Relaxed structures from a DFT study of these cases:
- bis(ethylcyclopentadienyl)ruthenium adsorbed on a full inhibitor layer of butanethiol (bound by BuSH + OH* → C4H9S* + H2O; 4.1 per nm²) on amorphous MoO3 with 4.1 OH per nm² (a model of molybdenum's native oxide)
- the reaction Ru(EtCp)2 → C14H17Ru* + H* (by C-H scission; Ru(EtCp)2 = bis(ethylcyclopentadienyl)ruthenium) at a full inhibitor layer of butanethiol (bound by BuSH + OH* → C4H9S* + H2O; 4.1 per nm²) on amorphous MoO3 with 4.1 OH per nm² (a model of molybdenum's native oxide)
- bis(ethylcyclopentadienyl)ruthenium adsorbed on a full inhibitor layer of butanethiol (bound by BuSH + OH* → C4H9S* + H2O; 4.1 per nm²), less one molecule per cell, on amorphous MoO3 with 4.1 OH per nm² (a model of molybdenum's native oxide)
- the reaction O-H* + Ru(EtCp)2 → O-Ru(EtCp)* + EtCpH (Ru(EtCp)2 = bis(ethylcyclopentadienyl)ruthenium) at a full inhibitor layer of butanethiol (bound by BuSH + OH* → C4H9S* + H2O; 4.1 per nm²), less one molecule per cell, on amorphous MoO3 with 4.1 OH per nm² (a model of molybdenum's native oxide)
- the reaction Ru(EtCp)2 → C14H17Ru* + H* (by C-H scission, and then H2O leaves to the gas; Ru(EtCp)2 = bis(ethylcyclopentadienyl)ruthenium) at a full inhibitor layer of butanethiol (bound by BuSH + OH* → C4H9S* + H2O; 4.1 per nm²), less one molecule per cell, on amorphous MoO3 with 4.1 OH per nm² (a model of molybdenum's native oxide)

They can include metastable forms and reference structures, such as a clean host or a free molecule. Learned potentials proposed many of the starting structures, and made any amorphous part.

A slab (C20H46Mo24O70S5), relaxed in r2SCAN+rVV10 with the first 43 atoms held:
165
Lattice="13 0 0 -6.5 11.2583 0 0 0 30" pbc="T T F"
O -2.151 4.494 6
O -0.95 9.185 7.229
O 8.567 1.091 7.396
Mo -2.117 4.834 7.626
O -1.539 6.527 7.747
O 6.435 5.624 7.984
O 9.152 5.327 8.115
O -0.499 4.087 8.322
O 10.257 3.019 8.43
O 5.813 8.746 8.506
O 2.169 2.164 8.592
O 3.189 4.625 8.637
Mo -1.074 8.255 8.609
O 0.763 7.199 8.722
Mo 8.963 1.84 8.828
O 2.924 8.847 8.979
O 7.749 3.328 9.081
Mo 7.602 5.463 9.164
O -2.623 8.65 9.317
O 4.824 2.537 9.488
Mo 2.947 3.269 9.6
O 0.022 9.267 9.84
O 9.829 0.616 9.915
O -0.38 1.605 9.937
O 7.693 7.056 9.885
Mo 1.635 8.255 9.87
Mo -0.291 3.282 9.985
O -5.095 9.765 10.029
O 7.378 1.193 10.089
Mo 6.277 8.704 10.109
O -2.503 11.09 10.23
Mo 6.331 2.698 10.397
O 1.331 3.843 10.587
O 6.424 4.612 10.554
O -1.199 6.78 10.633
O 5.244 7.024 10.683
O 5.21 9.742 10.908
Mo -3.538 9.984 10.949
O 9.081 5.018 10.977
O -1.529 3.874 11.064
O 2.178 7.141 11.236
O 3.85 4.557 11.278
O 2.118 9.838 11.312
O 3.003 2.063 11.46
Mo 9.013 0.249 11.626
O 9.089 2.452 11.727
Mo 4.893 5.769 11.89
O -2.694 8.6 11.951
O 5.989 2.453 12.058
Mo 9.674 4.053 12.287
Mo -1.507 7.234 12.259
O 7.348 8.296 12.349
O -4.106 10.896 12.346
O 10.304 0.187 12.684
O 0.156 7.729 12.762
O 7.527 0.495 12.884
O -2.142 5.743 12.944
O 0.785 1.967 13.008
O 6.141 5.118 13.043
Mo 2.71 1.675 13.134
O 3.917 6.653 13.099
Mo 1.938 7.036 13.235
O 4.55 0.817 13.49
O 11.104 3.109 13.546
O 8.594 4.399 13.617
O 3.213 3.078 13.914
O 1.457 5.545 13.863
Mo 6.234 1.187 13.952
Mo 7.219 8.4 14.074
Mo -0.545 2.213 14.259
O -1.883 8.058 14.363
O 2.168 8.134 14.503
O 5.761 9.346 14.465
O 6.601 2.846 14.597
O 7.097 6.747 14.767
O 2.182 0.672 14.888
O 11.921 0.652 14.94
Mo 6.762 4.79 14.856
O -4.389 9.1 14.883
O 6.359 0.252 15.376
O 0.113 3.104 15.529
O 3.175 10.62 15.628
O 5.306 4.896 15.66
H -1.629 10.823 15.87
Mo -2.314 8.282 16.023
Mo 4.778 10.313 15.982
H 3.157 5.778 16.135
O -2.425 10.309 16.143
O 7.937 4.75 16.242
O -3.206 6.652 16.34
Mo -4.416 11.021 16.442
H 7.609 2.318 16.581
S 4.567 8.079 16.637
O 6.884 10.553 16.616
H 2.622 3.37 16.688
H 1.542 5.584 16.748
S 9.918 2.723 16.888
O -0.885 8.059 16.879
H 8.494 0.873 17.022
C 2.596 5.512 17.035
H 2.223 8.272 17.025
C 8.328 1.915 17.293
Mo 9.603 4.996 17.278
S -1.091 5.12 17.336
C 2.967 4.091 17.429
H 4.051 3.994 17.516
O 2.325 0.93 17.632
H 7.824 7.106 17.699
C 3.06 7.952 17.652
H 6.854 8.54 17.915
S -3.828 9.069 17.987
H -0.659 2.933 18.096
C 2.903 6.519 18.14
S 4.342 11.176 18.102
H 5.745 2.23 18.157
H 6.574 3.769 18.277
C 7.731 8.018 18.293
H 2.548 3.8 18.397
C -0.439 3.921 18.519
H 0.641 4.066 18.462
H 3.169 8.671 18.472
C 7.812 2.071 18.726
H 3.818 6.218 18.664
C 6.466 2.791 18.762
H 0.019 0.451 18.917
O 9.068 5.043 18.87
H 2.101 6.51 18.891
H 6.149 10.001 19.121
H 7.71 1.077 19.175
C 5.746 11.007 19.236
H 8.534 2.614 19.342
H 6.405 5.934 19.436
H 5.464 7.392 19.68
C 7.587 7.697 19.773
H -1.936 3.614 20.035
C -0.935 4.049 19.95
C 6.348 6.85 20.035
H 8.478 7.171 20.125
C 5.929 2.972 20.172
H 4.974 3.501 20.165
H -1.034 5.105 20.22
H 7.527 8.63 20.347
H 0.238 2.349 20.567
H 3.451 10.144 20.59
H 11.307 0.977 20.737
H 5.771 2.007 20.659
C 5.29 11.254 20.667
H 6.628 3.547 20.784
C 0.029 3.365 20.916
H 0.989 3.892 20.889
H 4.837 9.203 21.11
C 4.354 10.182 21.209
H 12.687 0.048 21.295
C 6.189 6.498 21.507
H 5.293 5.901 21.681
H 7.048 5.924 21.862
H 6.118 7.399 22.122
C -0.501 3.328 22.342
H -1.443 2.776 22.397
H -0.692 4.337 22.714
C 3.972 10.43 22.661
H 9.964 0.133 22.772
H 0.207 2.849 23.02
H 3.303 9.655 23.037
H 4.857 10.448 23.302

A slab (C34H64Mo24O70RuS5), relaxed in r2SCAN+rVV10 with the first 43 atoms held:
198
Lattice="13 0 0 -6.5 11.2583 0 0 0 32.5" pbc="T T F"
O -2.151 4.494 6
O -0.95 9.185 7.229
O 8.567 1.091 7.396
Mo -2.117 4.834 7.626
O -1.539 6.527 7.747
O 6.435 5.624 7.984
O 9.152 5.327 8.115
O -0.499 4.087 8.322
O 10.257 3.019 8.43
O 5.813 8.746 8.506
O 2.169 2.164 8.592
O 3.189 4.625 8.637
Mo -1.074 8.255 8.609
O 0.763 7.199 8.722
Mo 8.963 1.84 8.828
O 2.924 8.847 8.979
O 7.749 3.328 9.081
Mo 7.602 5.463 9.164
O -2.623 8.65 9.317
O 4.824 2.537 9.488
Mo 2.947 3.269 9.6
O 0.022 9.267 9.84
O 9.829 0.616 9.915
O -0.38 1.605 9.937
O 7.693 7.056 9.885
Mo 1.635 8.255 9.87
Mo -0.291 3.282 9.985
O -5.095 9.765 10.029
O 7.378 1.193 10.089
Mo 6.277 8.704 10.109
O -2.503 11.09 10.23
Mo 6.331 2.698 10.397
O 1.331 3.843 10.587
O 6.424 4.612 10.554
O -1.199 6.78 10.633
O 5.244 7.024 10.683
O 5.21 9.742 10.908
Mo -3.538 9.984 10.949
O 9.081 5.018 10.977
O -1.529 3.874 11.064
O 2.178 7.141 11.236
O 3.85 4.557 11.278
O 2.118 9.838 11.312
O 3.012 2.052 11.42
Mo 8.992 0.253 11.627
O 9.074 2.464 11.711
Mo 4.901 5.761 11.891
O -2.651 8.641 12.037
O 5.969 2.446 12.053
Mo -1.477 7.251 12.248
Mo 9.679 4.047 12.28
O 7.359 8.239 12.291
O -4.116 10.895 12.341
O 10.276 0.21 12.7
O 7.493 0.506 12.845
O 0.173 7.742 12.756
O 0.757 2.009 12.905
O 6.118 5.079 13.041
O -2.151 5.806 12.988
Mo 2.713 1.743 13.102
O 3.92 6.652 13.108
Mo 1.959 7.019 13.241
O 11.09 3.071 13.522
O 4.46 0.888 13.584
O 8.603 4.398 13.611
O 3.15 3.2 13.811
O 1.436 5.522 13.814
Mo 6.216 1.17 13.972
Mo 7.261 8.371 14.011
Mo -0.519 2.222 14.213
O 5.86 9.393 14.41
O 2.146 8.08 14.549
O 6.61 2.794 14.647
O 7.081 6.753 14.716
O -1.516 8.272 14.672
O -4.229 8.93 14.786
O 1.962 0.901 14.887
Mo 6.782 4.763 14.859
O 11.992 0.683 15.027
O 6.394 0.166 15.313
O 0.128 3.211 15.408
O 3.212 10.562 15.616
O 5.362 4.902 15.715
H 3.226 5.714 15.921
Mo -2.584 8.459 15.977
Mo 4.827 10.304 15.95
O 7.986 4.753 16.24
O -3.33 6.809 16.286
H 2.412 3.355 16.367
Mo 1.94 0.041 16.451
S 4.77 8.044 16.571
O -3.034 10.299 16.558
H 1.656 5.667 16.665
O 6.956 10.364 16.659
C 2.714 5.442 16.845
S 10.093 2.815 17.073
H 3.984 3.713 17.092
C 2.92 3.962 17.114
H 2.449 8.141 17.12
Mo 9.599 5.095 17.234
S -1.085 5.431 17.199
H 0.474 10.599 17.195
O -1.596 8.451 17.473
H 8.433 1.203 17.551
O 1.996 1.164 17.723
H 7.769 2.822 17.698
C 3.335 7.78 17.653
H 4.663 0.513 17.834
H -0.341 3.266 17.829
C 8.618 2.192 17.973
C 3.242 6.297 17.987
H 2.541 3.66 18.094
S 4.382 11.03 18.113
C 0.106 10.82 18.186
H 5.905 1.632 18.325
C -0.264 4.248 18.307
H 0.783 4.542 18.264
H 4.233 5.932 18.277
H 7.681 8.607 18.345
C 5.547 0.599 18.477
H 3.487 8.415 18.537
H 0.56 7.322 18.736
H -4.017 7.46 18.673
O 9.174 5.227 18.86
H 2.602 6.174 18.871
H 0.102 0.011 18.975
H 6.021 9.605 19.045
H 6.766 5.986 19.072
C -4.658 8.21 19.124
H 5.673 7.337 19.236
Ru -1.46 9.529 19.153
C 5.747 10.645 19.241
C 0.667 10.371 19.375
C 8.822 2.142 19.495
H 1.547 9.757 19.461
H 9.767 2.629 19.748
C -0.725 4.191 19.749
H -1.902 7.06 19.728
S -3.618 9.581 19.715
H 8.933 1.098 19.807
H -1.793 3.96 19.798
C 6.388 6.721 19.79
C 0.259 7.492 19.76
C 5.247 0.292 19.936
H -0.046 2.169 20.019
H 7.594 3.833 19.988
H 6.766 2.295 20.139
H 3.273 1.018 20.191
H -0.592 5.163 20.23
C -1.132 7.688 20.174
C 7.717 2.798 20.317
C 7.535 7.603 20.269
C 0.07 3.138 20.516
H 1.139 3.376 20.456
C -0.194 10.761 20.456
H 4.861 5.395 20.594
H 3.353 10.022 20.575
C 4.237 1.073 20.708
H 4.535 2.13 20.652
C 5.33 10.844 20.692
H 11.482 0.612 20.844
C 5.691 6.013 20.944
H 8.208 7.02 20.902
H 2.14 7.494 20.886
C 1.059 7.556 20.873
H 7.134 8.405 20.903
H 4.592 8.842 20.953
C 4.262 9.867 21.165
H 6.233 10.73 21.304
H 6.39 5.366 21.48
H -0.04 10.508 21.495
C -1.091 7.801 21.645
H -3.025 5.896 21.669
H 5.292 6.731 21.667
C 8.034 2.758 21.805
C -0.355 3.043 21.975
H 8.949 3.316 22.023
C 0.223 7.743 22.03
H 8.185 1.728 22.145
H -1.424 2.821 22.058
H -3.073 8.405 22.097
C 4.096 0.651 22.164
H -2.659 10.851 22.238
H 7.229 3.191 22.404
H 0.19 2.26 22.506
H -0.177 3.989 22.492
C -2.29 7.765 22.521
C 3.941 10.018 22.644
H 5.023 0.82 22.717
H 3.307 1.223 22.653
C -2.833 6.333 22.653
H 3.607 11.034 22.867
H 3.15 9.331 22.953
H 0.578 7.802 23.053
H -2.11 5.693 23.161
H 9.233 6.32 23.219
H 4.82 9.817 23.26
H -2.044 8.155 23.513

A slab (C34H64Mo24O70RuS5), relaxed in r2SCAN+rVV10 with the first 43 atoms held:
198
Lattice="13 0 0 -6.5 11.2583 0 0 0 32.5" pbc="T T F"
O -2.151 4.494 6
O -0.95 9.185 7.229
O 8.567 1.091 7.396
Mo -2.117 4.834 7.626
O -1.539 6.527 7.747
O 6.435 5.624 7.984
O 9.152 5.327 8.115
O -0.499 4.087 8.322
O 10.257 3.019 8.43
O 5.813 8.746 8.506
O 2.169 2.164 8.592
O 3.189 4.625 8.637
Mo -1.074 8.255 8.609
O 0.763 7.199 8.722
Mo 8.963 1.84 8.828
O 2.924 8.847 8.979
O 7.749 3.328 9.081
Mo 7.602 5.463 9.164
O -2.623 8.65 9.317
O 4.824 2.537 9.488
Mo 2.947 3.269 9.6
O 0.022 9.267 9.84
O 9.829 0.616 9.915
O -0.38 1.605 9.937
O 7.693 7.056 9.885
Mo 1.635 8.255 9.87
Mo -0.291 3.282 9.985
O -5.095 9.765 10.029
O 7.378 1.193 10.089
Mo 6.277 8.704 10.109
O -2.503 11.09 10.23
Mo 6.331 2.698 10.397
O 1.331 3.843 10.587
O 6.424 4.612 10.554
O -1.199 6.78 10.633
O 5.244 7.024 10.683
O 5.21 9.742 10.908
Mo -3.538 9.984 10.949
O 9.081 5.018 10.977
O -1.529 3.874 11.064
O 2.178 7.141 11.236
O 3.85 4.557 11.278
O 2.118 9.838 11.312
O 3.015 2.051 11.419
Mo 8.992 0.252 11.628
O 9.076 2.466 11.716
Mo 4.899 5.762 11.892
O -2.653 8.638 12.034
O 5.97 2.444 12.053
Mo -1.477 7.25 12.249
Mo 9.68 4.05 12.281
O 7.358 8.239 12.283
O -4.115 10.895 12.341
O 10.278 0.21 12.699
O 0.174 7.749 12.75
O 7.498 0.508 12.85
O 0.756 1.994 12.9
O 6.12 5.084 13.034
O -2.145 5.798 12.983
Mo 2.718 1.741 13.1
O 3.916 6.651 13.111
Mo 1.956 7.02 13.24
O 11.093 3.066 13.521
O 4.46 0.896 13.589
O 8.611 4.402 13.621
O 3.135 3.203 13.811
O 1.425 5.525 13.81
Mo 6.221 1.173 13.978
Mo 7.263 8.376 14.002
Mo -0.517 2.213 14.206
O 5.857 9.396 14.398
O 2.139 8.081 14.549
O 6.617 2.788 14.651
O 7.084 6.764 14.715
O -1.54 8.213 14.654
O -4.227 8.958 14.756
O 1.964 0.893 14.884
Mo 6.781 4.777 14.858
O 11.99 0.675 15.029
O 6.391 0.162 15.318
O 0.139 3.201 15.397
O 3.21 10.556 15.629
O 5.355 4.9 15.704
H 3.229 5.694 15.906
Mo 4.829 10.297 15.943
Mo -2.593 8.409 15.974
O -3.398 6.801 16.25
O 7.971 4.749 16.281
Mo 1.948 0.012 16.434
H 2.429 3.332 16.361
O -3.034 10.259 16.542
H 1.657 5.643 16.645
S 4.766 8.033 16.551
O 6.958 10.347 16.651
C 2.715 5.424 16.831
S 10.076 2.78 17.061
H 3.995 3.706 17.092
C 2.929 3.946 17.108
H 2.445 8.13 17.097
Mo 9.583 5.054 17.235
S -1.101 5.393 17.152
H 0.508 10.596 17.193
O -1.596 8.405 17.441
H 8.444 1.148 17.558
C 3.33 7.769 17.632
O 2.025 1.12 17.719
H 7.75 2.759 17.67
H 4.643 0.424 17.821
H -0.354 3.23 17.793
C 8.608 2.148 17.962
C 3.237 6.287 17.97
H 2.548 3.646 18.087
S 4.396 11.015 18.115
H 0.782 4.508 18.192
C 0.125 10.807 18.181
H 5.853 1.587 18.287
C -0.264 4.215 18.259
H 4.228 5.926 18.266
H 7.735 8.642 18.319
C 5.526 0.548 18.46
H 3.481 8.406 18.515
H 0.515 7.346 18.647
H -3.986 7.466 18.629
O 9.195 5.19 18.871
H 2.593 6.164 18.852
H 0.124 0.007 18.954
H 6.793 5.994 19.012
C -4.617 8.218 19.093
Ru -1.4 9.492 19.146
H 6.046 9.602 19.054
H 5.701 7.345 19.185
C 5.772 10.644 19.235
C 0.695 10.402 19.382
C 8.803 2.128 19.486
H 1.599 9.823 19.477
H 9.74 2.633 19.737
C -0.693 4.172 19.711
C 6.417 6.725 19.735
H -1.91 7.014 19.701
C 0.24 7.526 19.677
H 8.93 1.091 19.817
H -1.756 3.929 19.788
S -3.56 9.545 19.753
C 5.242 0.266 19.928
H 0.027 2.165 19.991
H 7.574 3.82 19.963
H 6.733 2.287 20.082
C -1.137 7.636 20.147
H 3.258 0.964 20.175
H -0.561 5.153 20.175
C 7.564 7.601 20.223
C 7.683 2.782 20.288
H 1.196 3.397 20.396
C 0.133 3.141 20.476
H 4.897 5.386 20.532
C -0.181 10.77 20.458
H 4.505 2.101 20.612
H 3.404 10.011 20.573
C 4.221 1.042 20.69
H 2.161 7.584 20.747
C 5.364 10.868 20.685
H 11.509 0.637 20.818
C 1.078 7.6 20.773
C 5.721 6.01 20.885
H 8.232 7.011 20.856
H 7.162 8.399 20.862
H 4.654 8.867 21.018
C 4.305 9.894 21.183
H 6.271 10.773 21.295
H 6.423 5.367 21.422
H -0.021 10.539 21.501
H -3.013 5.847 21.621
H 5.315 6.724 21.609
C -1.051 7.729 21.615
C 7.963 2.728 21.783
C -0.267 3.054 21.941
H -1.331 2.819 22.044
H 8.885 3.266 22.026
C 0.281 7.726 21.956
H 8.085 1.694 22.121
H -3.008 8.337 22.141
C 4.092 0.645 22.153
H -2.644 10.842 22.249
H 7.153 3.174 22.364
H -0.093 4.007 22.447
H 0.296 2.283 22.471
C -2.224 7.672 22.522
H 3.293 1.212 22.633
C -2.786 6.244 22.614
C 3.958 10.102 22.649
H 5.016 0.842 22.701
H 3.597 11.12 22.821
H 0.668 7.8 22.965
H 3.18 9.411 22.979
H -2.062 5.573 23.079
H 9.295 6.226 23.205
H 4.833 9.952 23.286
H -1.946 8.022 23.52

A slab (C27H54Mo24O70RuS5), relaxed in r2SCAN+rVV10 with the first 43 atoms held:
181
Lattice="13 0 0 -6.5 11.2583 0 0 0 32.5" pbc="T T F"
O -2.151 4.494 6
O -0.95 9.185 7.229
O 8.567 1.091 7.396
Mo -2.117 4.834 7.626
O -1.539 6.527 7.747
O 6.435 5.624 7.984
O 9.152 5.327 8.115
O -0.499 4.087 8.322
O 10.257 3.019 8.43
O 5.813 8.746 8.506
O 2.169 2.164 8.592
O 3.189 4.625 8.637
Mo -1.074 8.255 8.609
O 0.763 7.199 8.722
Mo 8.963 1.84 8.828
O 2.924 8.847 8.979
O 7.749 3.328 9.081
Mo 7.602 5.463 9.164
O -2.623 8.65 9.317
O 4.824 2.537 9.488
Mo 2.947 3.269 9.6
O 0.022 9.267 9.84
O 9.829 0.616 9.915
O -0.38 1.605 9.937
O 7.693 7.056 9.885
Mo 1.635 8.255 9.87
Mo -0.291 3.282 9.985
O -5.095 9.765 10.029
O 7.378 1.193 10.089
Mo 6.277 8.704 10.109
O -2.503 11.09 10.23
Mo 6.331 2.698 10.397
O 1.331 3.843 10.587
O 6.424 4.612 10.554
O -1.199 6.78 10.633
O 5.244 7.024 10.683
O 5.21 9.742 10.908
Mo -3.538 9.984 10.949
O 9.081 5.018 10.977
O -1.529 3.874 11.064
O 2.178 7.141 11.236
O 3.85 4.557 11.278
O 2.118 9.838 11.312
O 2.996 2.059 11.449
Mo 9.004 0.25 11.632
O 9.095 2.454 11.694
Mo 4.893 5.768 11.892
O -2.651 8.625 12.004
O 5.973 2.446 12.052
Mo 9.687 4.041 12.266
Mo -1.487 7.233 12.255
O 7.433 8.291 12.254
O -4.102 10.896 12.35
O 10.287 0.197 12.704
O 0.172 7.719 12.758
O 7.522 0.519 12.869
O 6.136 5.126 13.028
O -2.146 5.755 12.955
Mo 2.745 1.732 13.135
O 0.785 1.962 13.056
O 3.903 6.645 13.113
Mo 1.933 6.954 13.239
O 11.083 3.03 13.535
O 4.492 0.863 13.572
O 8.608 4.367 13.602
O 1.415 5.423 13.721
O 3.2 3.185 13.841
Mo 6.236 1.183 13.988
Mo 7.358 8.416 13.979
Mo -0.546 2.222 14.299
O 5.969 9.447 14.405
O -1.712 8.069 14.496
O 6.596 2.83 14.616
O 2.093 7.93 14.616
O 7.193 6.781 14.671
Mo 6.83 4.814 14.837
O -4.18 9.039 14.765
O 2.133 0.882 15.003
O 11.955 0.684 15.129
O 6.418 0.205 15.351
O 0.043 3.246 15.493
O 5.408 4.935 15.699
O 3.334 10.196 15.659
H 3.132 5.614 15.941
H 8.299 2.53 16.047
Mo -2.481 8.398 15.985
Mo 4.965 10.227 16.013
O 8.043 4.797 16.219
H 9.32 1.164 16.432
H 2.148 3.369 16.475
Mo -4.41 11.249 16.537
O -3.438 6.978 16.555
S 5.254 8.008 16.746
O -2.952 10.128 16.719
O -5.961 10.433 16.748
C 8.788 2.009 16.864
H 3.835 3.472 16.986
C 2.803 5.367 16.952
H 1.77 5.737 17.021
H 6.105 2.641 17.149
H 2.914 7.93 17.083
O -1.137 8.325 17.136
C 2.831 3.868 17.158
S 10.12 3.104 17.489
H 7.391 0.57 17.557
Mo 9.285 5.284 17.572
C 3.767 7.598 17.681
O 2.199 1.069 17.839
C 7.777 1.536 17.905
H 4.696 5.656 17.925
H 1.318 9.357 17.884
C 3.694 6.094 17.952
C 6.591 2.472 18.115
S 4.321 11.022 18.112
H 2.539 3.597 18.176
H 6.936 3.449 18.464
S -1.505 5.838 18.499
H 8.47 7.771 18.595
H 3.796 8.211 18.591
H 5.161 0.958 18.738
H 1.523 6.823 18.746
H -0.116 0.659 18.921
H 8.291 1.351 18.857
C 1.028 8.988 18.858
O 8.372 5.396 18.973
H 3.332 5.923 18.975
C 5.566 1.912 19.092
H 0.153 3.41 19.084
H -5.032 9.374 19.112
H 4.718 2.588 19.212
Ru -1.032 8.14 19.152
C 1.124 7.651 19.302
H 6.2 10.208 19.317
C 5.681 11.169 19.293
H 6.342 6.679 19.365
C -4.569 8.441 19.449
H 0.897 4.872 19.673
H 5.676 8.22 19.849
H 0.132 10.805 19.796
C 0.132 4.126 19.913
C 0.371 9.754 19.863
H -2.031 4.022 19.959
C -1.242 4.776 19.965
S -2.906 8.914 19.988
H 6.008 1.754 20.083
C 6.258 7.367 20.209
H 1.809 1.955 20.319
H 11.069 1.223 20.576
C 0.484 7.577 20.587
C 7.654 7.829 20.612
H 3.433 10.21 20.569
C 11.622 0.28 20.662
H 2.642 3.387 20.902
H -1.379 5.401 20.85
H 8.214 6.972 20.997
C 0.056 8.896 20.959
C 1.826 2.694 21.124
H 4.52 6.387 21.068
C 0.497 3.433 21.221
H 0.414 6.695 21.204
H 12.471 0.471 21.329
C 4.225 10.472 21.279
C 5.53 6.685 21.359
H 7.588 8.56 21.428
H 4.808 9.559 21.437
H -0.301 2.738 21.498
H 6.065 5.786 21.674
H 0.54 4.178 22.027
H -1.355 10.038 22.044
H 2.07 2.181 22.057
H 5.448 7.344 22.228
C -0.553 9.324 22.253
H 9.472 0.544 22.445
H -1.835 7.61 22.569
C 3.603 10.921 22.593
H 0.213 9.884 22.803
H 2.984 10.135 23.03
C -1.076 8.179 23.108
H 4.37 11.184 23.326
H -0.274 7.497 23.399
H -1.53 8.562 24.022

A slab (C27H54Mo24O70RuS5), relaxed in r2SCAN+rVV10 with the first 43 atoms held:
181
Lattice="13 0 0 -6.5 11.2583 0 0 0 32.5" pbc="T T F"
O -2.151 4.494 6
O -0.95 9.185 7.229
O 8.567 1.091 7.396
Mo -2.117 4.834 7.626
O -1.539 6.527 7.747
O 6.435 5.624 7.984
O 9.152 5.327 8.115
O -0.499 4.087 8.322
O 10.257 3.019 8.43
O 5.813 8.746 8.506
O 2.169 2.164 8.592
O 3.189 4.625 8.637
Mo -1.074 8.255 8.609
O 0.763 7.199 8.722
Mo 8.963 1.84 8.828
O 2.924 8.847 8.979
O 7.749 3.328 9.081
Mo 7.602 5.463 9.164
O -2.623 8.65 9.317
O 4.824 2.537 9.488
Mo 2.947 3.269 9.6
O 0.022 9.267 9.84
O 9.829 0.616 9.915
O -0.38 1.605 9.937
O 7.693 7.056 9.885
Mo 1.635 8.255 9.87
Mo -0.291 3.282 9.985
O -5.095 9.765 10.029
O 7.378 1.193 10.089
Mo 6.277 8.704 10.109
O -2.503 11.09 10.23
Mo 6.331 2.698 10.397
O 1.331 3.843 10.587
O 6.424 4.612 10.554
O -1.199 6.78 10.633
O 5.244 7.024 10.683
O 5.21 9.742 10.908
Mo -3.538 9.984 10.949
O 9.081 5.018 10.977
O -1.529 3.874 11.064
O 2.178 7.141 11.236
O 3.85 4.557 11.278
O 2.118 9.838 11.312
O 2.997 2.059 11.445
Mo 9.002 0.251 11.63
O 9.091 2.452 11.692
Mo 4.894 5.767 11.89
O -2.654 8.622 12.005
O 5.974 2.449 12.053
Mo 9.684 4.04 12.267
Mo -1.489 7.23 12.256
O 7.416 8.298 12.26
O -4.1 10.898 12.349
O 10.283 0.197 12.706
O 0.169 7.719 12.76
O 7.514 0.515 12.864
O 6.135 5.113 13.028
O -2.144 5.749 12.952
Mo 2.742 1.735 13.131
O 0.788 1.974 13.053
O 3.91 6.647 13.109
Mo 1.938 6.973 13.24
O 11.075 3.021 13.533
O 4.498 0.859 13.569
O 8.603 4.368 13.6
O 3.212 3.184 13.835
O 1.43 5.449 13.756
Mo 6.235 1.18 13.986
Mo 7.351 8.41 13.987
Mo -0.55 2.22 14.297
O 5.972 9.449 14.425
O -1.715 8.048 14.508
O 6.599 2.833 14.619
O 2.116 7.974 14.594
O 7.175 6.771 14.666
Mo 6.815 4.801 14.835
O -4.185 9.026 14.761
O 2.141 0.881 14.985
O 11.959 0.683 15.126
O 6.428 0.21 15.351
O 0.024 3.246 15.496
O 5.386 4.938 15.683
O 3.347 10.204 15.73
H 3.12 5.652 15.976
Mo -2.47 8.375 16.005
Mo 4.986 10.234 16.047
H 8.284 2.531 16.107
O 8.023 4.794 16.209
H 9.32 1.181 16.519
H 2.104 3.426 16.493
Mo -4.376 11.249 16.521
O -3.464 6.975 16.58
O -2.911 10.13 16.677
S 5.264 8.014 16.765
O -5.931 10.446 16.751
C 8.762 2.017 16.936
H 3.783 3.494 17.035
C 2.791 5.41 16.989
H 1.767 5.804 17.065
H 2.929 7.968 17.149
H 6.058 2.593 17.159
C 2.785 3.91 17.19
O -1.141 8.286 17.152
H 7.375 0.557 17.602
S 10.069 3.131 17.585
Mo 9.209 5.299 17.631
C 3.789 7.619 17.728
O 2.257 1.077 17.811
H 4.699 5.665 17.944
C 7.737 1.53 17.955
C 3.702 6.115 17.986
H 1.346 9.403 17.979
C 6.532 2.448 18.135
S 4.384 11.059 18.146
H 2.469 3.641 18.202
H 6.856 3.437 18.472
S -1.644 5.892 18.648
H -4.487 7.788 18.634
H 3.845 8.224 18.642
H -0.049 0.802 18.801
H 5.128 0.916 18.772
H 1.557 6.86 18.837
H 8.234 1.354 18.918
C 1.038 9.026 18.945
O 8.206 5.41 18.968
H 3.351 5.939 19.011
H -5.041 9.398 19.044
C 5.505 1.887 19.108
H 4.64 2.546 19.199
Ru -1.002 8.183 19.185
C 12.281 0.072 19.261
H -0.019 3.398 19.292
H 6.277 6.856 19.403
C 1.137 7.683 19.385
C -4.551 8.507 19.447
H 6.327 10.391 19.35
H 0.747 4.908 19.698
H 5.699 8.43 19.9
C 0.365 9.785 19.945
H 0.126 10.836 19.887
S -2.899 9.055 19.957
H 5.935 1.763 20.108
H -2.163 4.097 20.147
C 0.004 4.186 20.053
C -1.368 4.843 20.12
C 6.243 7.546 20.249
H 11.192 1.472 20.47
H 1.717 2.072 20.531
C 11.764 0.547 20.612
C 7.667 7.941 20.626
C 0.478 7.605 20.659
H 3.595 10.448 20.709
H 2.576 3.547 20.941
H -1.478 5.489 20.994
H 8.196 7.064 21.011
C 0.038 8.916 21.03
H 4.465 6.667 21.136
H -0.364 0.805 21.225
C 1.781 2.874 21.272
H 0.392 6.719 21.268
C 0.457 3.62 21.393
C 5.496 6.902 21.409
H 7.648 8.681 21.436
C 4.414 10.782 21.356
H 5.022 9.895 21.564
H 5.981 5.971 21.711
H -0.317 2.957 21.792
H 0.555 4.436 22.12
H -1.37 10.075 22.099
H 2.087 2.437 22.224
H 5.468 7.561 22.281
C -0.599 9.33 22.315
H 9.699 0.939 22.458
H -1.956 7.664 22.544
C 10.347 0.081 22.654
H 0.168 9.848 22.905
C -1.188 8.183 23.122
H 3.258 10.591 23.187
H 11.144 0.415 23.322
H -0.423 7.459 23.41
H -1.65 8.556 24.036
